Simulation summary

## spinel MnIn<sub>2</sub>O<sub>4</sub>
r²SCAN+U and HSE06 results
static relative permittivity: 9.8

## TiCoBi [F-43m]
r2SCAN results
static relative permittivity: 32.0

## Bi<sub>4</sub>MgO<sub>9</sub> [P2/c]
r2SCAN results
static relative permittivity: 22.1

## ZnIn<sub>2</sub>Te<sub>2</sub>S<sub>2</sub> [P1]
r²SCAN and r²SCAN+rVV10 results
static relative permittivity: 10.7